According to GGA-PBE, L12 LaPd3 [Pm-3m, #221] has a formation energy from the elements of -0.80 eV/atom.

At the B3LYP level, lutetia (Lu2O3) [Ia-3, #206] shows a formation energy from the elements of -3.88 eV/atom. Measurements on it find a formation enthalpy of -449.8 kcal/mol (298 K).